Calculated properties

Ba4RhO6 (R-3c), (10-11) surface, ending in Ba over 2 O, from the bulk band edges | HSE06 | electron affinity (EA) 2.59 eV
mercury beryllium sulfide (Hg3BeS4) (I-42m), (1 1 0) slab, outermost layer HgBeS2, subsurface S, from the bulk band edges | r2SCAN | electron affinity (EA) 5.14 eV